Within HISS, an O vacancy near the interface of amorphous Al2O3 on monolayer MoS2 (2.6 Å into the amorphous Al2O3 from interface 2, at a site bonded to 3 Al, Fermi level at the VBM of monolayer MoS2, against O2 molecules) (remark: one site in one model; not checked against measurements) is found to have an E<sub>f</sub> (q = +1) of 4.16 eV and an E<sub>f</sub> (q = 0) of 6.48 eV.

Within RPBE//rev-vdW-DF2, CHOH adsorbed on Ir(111) precovered with 1.9 acac per nm² (1.61 nm² cell, acac: acetylacetonate) (remark: the same calculation in rev-vdW-DF2 missed its lab check on clean surfaces) is found to have a reaction energy to form it from the gases CH<sub>4</sub>, H<sub>2</sub>O and H<sub>2</sub> of 1.79 eV.

atomic H adsorbed on Si-terminated NiSi2(111) precovered with 1.7 PF3 per nm² (1.15 nm² cell) was studied in RPBE//rev-vdW-DF2 (remark: the same calculation in rev-vdW-DF2 missed its lab check on clean surfaces; an adsorbed state may be short-lived), where its E<sub>form</sub> (ref. H<sub>2</sub>(g)) equals -0.23 eV and its change in adsorption energy relative to the clean surface (positive = weaker binding) equals -0.01 eV.

Within r2SCAN+rVV10//rev-vdW-DF2, Al(dmap)I adsorbed on Al-terminated NiAl(100) (dmap: 1-dimethylamino-2-propoxide) (remark: the same calculation in rev-vdW-DF2 missed its lab check; some starts fell apart, so it may be short-lived) is found to have a ΔE<sub>f</sub> relative to Al(s), CH<sub>4</sub>(g), H<sub>2</sub>O(g), NH<sub>3</sub>(g), HI(g) and H<sub>2</sub>(g) of 0.11 eV.

Within r2SCAN, one added water molecule, intact or split into two hydroxyls, in amorphous Ga-Zn oxide (Ga:Zn = 5:1) (at a site beside a void where it rests at charge 0 as a whole molecule, with O bonded to Ga at 1.96 Å, Fermi level at the conduction band minimum, against water vapour) (remark: a learned potential made the glass; not checked against measurements, and a related check on crystals missed; without dispersion; one site in one model) is found to have an E<sub>f</sub> (q = 0) of -1.32 eV.

Within rev-vdW-DF2, CFO on O-precovered Ru(0001) (9.8 O/nm²) (lateral cell area: 1.02 nm²) (remark: this method missed its lab check on clean surfaces) is found to have a formation energy (gas-phase reference states: H<sub>2</sub>O, CH<sub>4</sub>, HF, H<sub>2</sub>) of 1.96 eV.

Within RPBE//rev-vdW-DF2, AlCl2 on Al/Co-terminated CoAl(110) with 5.5 preadsorbed P atoms/nm² (0.91 nm² cell) (remark: the same calculation in rev-vdW-DF2 missed its lab check on clean surfaces; the program warned about an electronic state) is found to have a formation energy, ΔE<sub>form</sub>, using solid Al, HCl gas and H<sub>2</sub> gas as references of -2.91 eV and a change in adsorption energy relative to the clean surface (positive = weaker binding) of 0.21 eV.

Within RPBE//rev-vdW-DF2, SiH<sub>2</sub>Cl on the Ni/Si-terminated (111) surface of NiSi at an initial CO coverage of 8.6 nm⁻² (lateral cell area: 1.16 nm²) (remark: the same calculation in rev-vdW-DF2 missed its lab check on clean surfaces; the layer rearranges into a higher form than its reference, and a lower one may exist) is found to have a reaction energy to form it from the gases SiH<sub>4</sub>, HCl and H<sub>2</sub> of -0.07 eV and a change in adsorption energy relative to the clean surface (positive = weaker binding) of 1.11 eV.

CH<sub>3</sub>CH<sub>2</sub>O on I-precovered Mo(110) (5.3 I/nm²) (lateral cell area: 1.12 nm²) was studied in r2SCAN+rVV10//rev-vdW-DF2 (remark: the same calculation in rev-vdW-DF2 missed its lab check on clean surfaces; the layer rearranges into a higher form than its reference, and a lower one may exist), where its reaction energy to form it from the gases CH<sub>4</sub>, H<sub>2</sub>O and H<sub>2</sub> equals 0.50 eV and its change in adsorption energy relative to the clean surface (positive = weaker binding) equals 0.64 eV.

Within HSE06, the Ga_As defect near the Al<sub>2</sub>O<sub>3</sub>/In<sub>0.5</sub>Ga<sub>0.5</sub>As(001) interface with cation termination (7.9 Å into the In0.5Ga0.5As from interface 2, the lower cation-terminated (001) face of In0.5Ga0.5As against Al2O3, at a site bonded to 2 Ga + 2 In, Fermi level at the VBM of In0.5Ga0.5As, against α-Ga and grey As) (remark: one site in one model; not converged with the cell's size; a hybrid's energy for a metal is a doubtful reference; not checked against measurements) is found to have an E<sub>f</sub> (q = +2) of 2.67 eV.

Within HISS, a Ge vacancy near the interface of SiO2 on Si0.5Ge0.5(001) strained to Si (3.3 Å into the Si0.5Ge0.5 from interface 2, at a site bonded to 2 Ge + 2 Si, Fermi level at the VBM of Si0.5Ge0.5, against Ge) (remark: one site in one model; not converged with the cell's size; not checked against measurements) is found to have an E<sub>f</sub> (q = +1) of 4.12 eV.

Within HSE06, extra N atom at an interstitial site near the amorphous Al<sub>2</sub>O<sub>3</sub>/amorphous InGaZnO<sub>4</sub> interface (1.1 Å into the amorphous InGaZnO4 from interface 1, bonded to 1 Ga + 2 O at charge +3, bonded to 1 Al + 1 Ga + 1 O + 1 Zn at charge -1, Fermi level at the VBM of amorphous InGaZnO4, against N2 molecules) (remark: one site in one model; not converged with the cell's size; not checked against measurements) is found to have an E<sub>f</sub> (q = +3) of -3.39 eV.